Compound  Space group  Theory  Cell volume per atom [Å^3/atom]
Nb5W4Ta  P4/mmm  HSE06  16.9
LaNi7O12  Im-3, no. 204  CHGNet 0.3.0 (machine-learned potential)  9.8